DFT results

[scalar-relativistic r2SCAN] isolated neutral Ru–Ag atom pair, projectile: Ag, target: Ru at rest, energy: lab frame, scattering: classical, potential: repulsive part, state: lowest found (remark: not checked against measurements): nuclear stopping cross section per target atom at a projectile energy of 207 eV = 504 eV Å², nuclear stopping cross section per target atom at a projectile energy of 620 eV = 972 eV Å², nuclear stopping cross section per target atom at a projectile energy of 2067 eV = 1880 eV Å², nuclear stopping cross section per target atom at a projectile energy of 6202 eV = 3110 eV Å²
[ωB97X-D3(BJ)] gaseous Al(iPr), name: isopropylaluminium: Hirshfeld charge on Al = 0.24 e, sum of Hirshfeld atomic charges over the isopropyl group = -0.24 e
[LAK on r2SCAN geometries] amorphous InGaZnO4 (cooled at 3 K/ps), Zn atom (bonded to 5 O at 1.92 to 2.29 Å), defect-free, quenched sample 2 (remark: such values missed their lab check; a learned potential made the glass; the sign means little, as η is near 1): ⁶⁷Zn NMR quadrupolar coupling parameter C_Q = -25.3 MHz
[HSE06 (relaxed in HSE06)] one F atom replacing one O atom in amorphous In-Ga-Zn oxide (In:Ga:Zn atomic ratio 3:2:1), O site, first coordination shell in the undefected structure: 2 Ga (1.85, 1.88 Å) + 1 In (2.20 Å) (remark: a learned potential made the glass; not checked against measurements; one site in one model): (+/-) transition level below the conduction band = -1.06 eV
[r2SCAN-D4/SMD//B3LYP-D4] aqueous oxidation of the Si-Si bond of SiH2(OH)-SiH2PH2 (a cluster model of phosphorus-doped silicon) by peracetic acid, explicit solvation by 3 extra waters, 1 molar etchant, oxidation in more than one elementary step (remark: this method missed its lab check; in ωB97M-V/SMD it lies below a neighboring minimum, so is no barrier from that side): first transition-state Gibbs energy referenced to infinitely separated reactants (silicon–oxygen bond formation and 2 hydrogen transfers, 25 °C) = 60.3 kJ/mol
[binary-encounter-Bethe (BEB) theory on Hartree-Fock orbitals with an ωB97M-V threshold] gaseous SiF2BrI, name: bromodifluoroiodosilane (remark: not checked against measurements): electron-impact total ionization cross section (TICS) at 12 eV = 0.429 Å², electron-impact total ionization cross section (TICS) at 15 eV = 2.02 Å², electron-impact total ionization cross section (TICS) at 20 eV = 4.66 Å², electron-impact total ionization cross section (TICS) at 30 eV = 8.46 Å², electron-impact total ionization cross section (TICS) at 50 eV = 11.5 Å², electron-impact total ionization cross section (TICS) at 70 eV = 12.0 Å²
[r2SCAN-D4//ωB97X-D3(BJ)] gaseous TaCl4(SMe), name: tetrachloro(methanethiolato)tantalum (remark: not checked against measurements): vertical ionization potential = 9.53 eV, adiabatic ionization potential = 8.67 eV, vertical electron affinity EA_v = 2.00 eV, EA_adiab = 2.29 eV, negative-ion vertical detachment energy = 2.50 eV
[PBE0-D3(BJ)//ωB97X-D3(BJ)] gas-phase dissociative ionization e⁻ + Ru(EtCp)Me(CO) → Ru(EtCp)Me⁺ + CO + 2 e⁻ (remark: not checked against measurements): thermochemical threshold Eth(0 K) = 8.75 eV
[r2SCAN+rVV10] organosilicate glass (SiCOH) with two methyl groups to three Si (modelled as Si27C18O45H54), reaction Si-O + CH3OH → Si-OCH3 + H-O of one molecule with one Si-O bond, at one 1.63 Å bond picked for a low transition state, with the attacked Si bonded to 4 O, and the leaving O to 2 Si at an angle of 134° to the bond (remark: this method missed its lab check on reaction energies; the glass is a bond-switching model): ΔG_rxn (25 °C, each gas at 1 bar) = 0.06 eV, ΔG_rxn (400 °C, each gas at 1 bar) = 0.67 eV, ΔG_rxn (900 °C, each gas at 1 bar) = 1.44 eV
[transition-state theory on HSE06-D3(BJ)//r2SCAN+rVV10] otherwise Cl-covered Si(001)-2×1, reaction SiH2Cl2(g) → SiHCl2* + H* (dissociative adsorption) at the two atoms of one dimer (bare Si and bare Si), 2.36 nm² cell (remark: r2SCAN+rVV10 missed its lab check on barriers): log10(rate/s⁻¹) per free site from the gas at 1 Torr, 400 °C = 3.9, log10(rate/s⁻¹) per free site from the gas at 1 Torr, 600 °C = 3.3, log10(rate/s⁻¹) per free site from the gas at 1 Torr, 800 °C = 3.0, log10(rate/s⁻¹) per free site from the gas at 1 Torr, 1000 °C = 2.8, log k (base 10, s⁻¹) referenced to the adsorbed state, T = 400 °C = 9.6, log k (base 10, s⁻¹) referenced to the adsorbed state, T = 600 °C = 10.2
[LC-ωPBE-D3(BJ)/SMD//B3LYP-D4] the aqueous reaction HCl + Sn(OH)3(OSn(OH)3) → SnCl(OH)3 + Sn(OH)4, undissociated molecules at 1 mol/L in pure water, no explicit solvent (remark: checked against only a few measurements): G(products) − G(reactants) at 25 °C = -63.0 kJ/mol
[ωB97X-D3(BJ)] gas-phase reaction Ru(C2H5)Cp(CO)2 + cyclo[OSiH2OSiH2] → Ru(OSiH2OSiH2CH2CH3)Cp(CO)2, second reactant: a molecular model of a siloxane ring of two Si; surface modeled: silica: d(Ru–C) of the broken bond in the product = 4.25 angstrom, Mayer bond order of the broken Ru-C bond in the product = 0.00, length of the newly formed Ru–O bond in the product = 2.06 angstrom, Mayer bond order between the newly bonded Ru and O atoms in the product = 0.63, length of the newly formed Si–C bond in the product = 1.87 angstrom, Mayer bond order between the newly bonded Si and C atoms in the product = 1.07